Simulation summary

alpha-aluminum(III) oxide, $\mathrm{Ge_{Al}}$–$\mathrm{V_{Al}}$, charge 0, spin 1, about C1 symmetry, nucleus: Al with 6 O at 1.82 to 2.00 Å, 1.93 Å from the atom with the most spin by HSE (remark: the ground state is unsure; the isotropic part lacks core polarization) -> ²⁷Al Fermi contact coupling A$_{iso}$ -11.9 MHz, axial hyperfine coupling constant b of ²⁷Al with A∥ = a + 2b 0.64 MHz
gaseous Ga(acac)2⁺, singlet, cation of: bis(acetylacetonato)gallium by ωB97X-D3(BJ) -> zero-point energy correction 6.228 eV
elementary step Si$_{2}$H$_{6}$* → SiH$_{3}$SiH$_{2}$* + H* on N(CH$_{3}$)$_{2}$-covered Mo(110) with 2.7 preadsorbed N(CH$_{3}$)$_{2}$ per nm², 1.12 nm² surface supercell by rev-vdW-DF2 (remark: this method missed its lab check on clean surfaces' barriers; no saddle was found on the path; a reactant or product has no intact minimum; further bonds break past the saddle) -> top of the proposed energy profile, with the gas-phase reactant as the zero of energy -0.24 eV
Sn_4/β-Mo$_{2}$N(001) (bare surface), lowest-energy structure found, unreacted with the surface by GGA-PBEsol (remark: the same calculation in r2SCAN+rVV10 missed its lab check) -> cluster binding energy per atom vs. separated adatoms on the surface (positive = bound) -0.13 eV, ΔE for detaching one adatom to infinite separation on the surface -0.02 eV, energy cost of dividing into two surface-bound clusters with 2 and 2 atoms 0.79 eV
amorphous Si$_{3}$N$_{4}$ with one added Sn atom, charge 0 e, most stable site in each amorphous cell, cell-averaged by r²SCAN (remark: this method missed its lab check; a learned potential made the glass; the guest binds to a flaw of the glass in some cells) -> shortest Sn–X distance (X = any atom) 2.24 Å
NH$_{2}$NH* dissociation to NHNH* + H* over ε-TaN(10$\bar{1}$1) with N termination by harmonic transition-state theory on RPBE//rev-vdW-DF2 -> log10(k$_{f}$/s⁻¹) at 200 °C 8.5, log10(k$_{f}$/s⁻¹) at 300 °C 9.3, log10(k$_{f}$/s⁻¹) at 400 °C 9.8, log10 of the reverse rate constant in s⁻¹ at 300 °C, per site at unit coverages -4.8
gas-phase reaction Se(iPr)2 → SeH(iPr) + propene by PBE0-D3(BJ) -> magnitude of the imaginary frequency at the transition state 555 1/cm, r‡(C···H), breaking 1.277 Å, r‡(Se···C), breaking 2.790 Å, Se-H distance of the forming bond at the TS 1.821 Å
β-Si$_{3}$N$_{4}$(0001) with 6.0 surface NH$_{2}$ and 6.0 surface NH species per square nanometre, reaction N-H* + Mo(NtBu)2(NMe2)2 → N-Mo(NtBu)2(NMe2)* + HNMe2 (first ligand exchange), surface cell area 1.50 nm² by transition-state theory on HSE06-D3(BJ)//r2SCAN+rVV10 (remark: r2SCAN+rVV10 missed its lab check on barriers) -> log₁₀ of the first-order rate constant for reaction from the adsorbed state, in s⁻¹, at 100 °C 1.5, log₁₀ of the first-order rate constant for reaction from the adsorbed state, in s⁻¹, at 200 °C 3.7, log₁₀ of the first-order rate constant for reaction from the adsorbed state, in s⁻¹, at 300 °C 5.2, log₁₀ of the first-order rate constant for reaction from the adsorbed state, in s⁻¹, at 400 °C 6.2
gas-phase dissociative electron attachment e⁻ + SiMe2(NEt2) → SiMe2 + NEt2⁻ by CCSD(T)//ωB97X-D3(BJ) (remark: not checked against measurements) -> 0 K thermochemical limit for the reaction 2.16 eV
zinc-blende SiGe, $\mathrm{F_{i}}$–$\mathrm{O_{i}}$, ordered alloy, ground-state structure in each charge state by HSE (remark: not checked against measurements) -> lowest principal value of the defect elastic dipole, q = +1, Fermi energy at the valence-band maximum (expansion positive) 7.2 eV, middle eigenvalue of the elastic dipole tensor, charge state +1, E$_{F}$ at the valence band maximum (positive for lattice expansion) 13.3 eV, highest principal component of the elastic dipole tensor, P$_{max}$ (charge state +1, Fermi level at the valence band maximum, positive for expansion of the host) 16.8 eV
wurtzite AlN [P63mc], As on Al's site, charge +2, atom: N with 1 As at 1.82 Å and 3 Al at 1.97 to 1.99 Å, 1.8 Å from the defect by PBEsol ΔSCF on r2SCAN geometries (remark: such values missed their lab check) -> N 1s XPS chemical shift relative to the defect-free host 2.34 eV
bixbyite diindium trioxide, $\mathrm{F_{O}}$–$\mathrm{Zn_{In}}$, charge 0, on the In site with 6 O at 2.13 to 2.23 Å, atom: Zn with 5 O at 2.04 to 2.23 Å and 1 F at 2.61 Å, part of the defect by HSE06 ΔSCF on r2SCAN geometries (remark: such values missed their lab check, which had only other elements) -> Zn 2p BE shift referenced to the zinc-on-indium defect with charge -1 0.61 eV
amorphous TiO$_{2}$ with 4.1 OH/nm², reaction [C5H7O2]* + Ru(tmm)(CO)3 → [C5H7O2]Ru(tmm)(CO)2* + CO (Ru(tmm)(CO)3 = tricarbonyl(trimethylenemethane)ruthenium) at a full inhibitor layer of acetylacetone (enol) (bound by Hacac + OH* → C5H7O2* + H2O; 2.0 per nm²), less one molecule per cell,, 1.46 nm² supercell, gas pressure 10 Pa by transition-state theory on rev-vdW-DF2//r2SCAN+rVV10 (remark: not checked against measurements; an unconfirmed saddle; one patch of a glass that a learned potential made; with estimated vibrations) -> log10 of net reaction events per site per second at 150 °C, disregarding competing reactions -18.1, log10 of net reaction events per site per second at 250 °C, disregarding competing reactions -14.8, log10 of net reaction events per site per second at 350 °C, disregarding competing reactions -12.6
Si–N bond cleavage by aqueous OH⁻ in the silicon nitride cluster model Si(NH$_{2}$)$_{2}$F-NHSiH$_{3}$, 2 additional explicit water molecules, 1 M etchant, associative pathway, not the lowest path found by PBE0-D3(BJ)/SMD//B3LYP-D4 (remark: this method missed its lab check; ωB97M-V's Si-N barriers are far below those from measured etch rates) -> maximum Gibbs energy rise from the reactants or any minimum to a later transition state at 25 °C 53.8 kJ/mol
cassiterite (tin(IV) oxide), $\mathrm{C_{O}}$ center, q = +4, C relaxed off-site to a vacancy–interstitial-like geometry, no electron–phonon scattering, defect density 1e20 cm⁻³, isotropic average by HSE06 (partly with r2SCAN force constants) + T-matrix and Boltzmann transport (remark: the same calculation in r2SCAN missed its lab check on dopants that give free carriers; the defect's scattering is probably a little low; rough, as a distortion around the defect is nearly unstable) -> lattice thermal conductivity suppression (1 − κ$_{L}$/κ$_{L}$,0) at 300 K 60 %, 300 K thermal resistivity rise due to defects 32 m K/kW
clean W(110) surface, reaction HfCp(NMe2)3 → C11H22HfN3* + H* (by C-H scission; HfCp(NMe2)3 = (cyclopentadienyl)tris(dimethylamido)hafnium) at a full inhibitor layer of octylphosphonic acid (bound by OctPO3H2 → PC8H18O3* + ½ H2; 5.4 per nm²), 1.48 nm² supercell, gas pressure 10 Pa by transition-state theory on optB88-vdW//r2SCAN+rVV10 (remark: not checked against measurements; a surface atom is drawn up, over an unknown barrier; from a constrained structure, not a true saddle; with estimated vibrations) -> log k (base 10, k in s⁻¹) for the surface reaction from the adsorbed state at 250 °C -97.6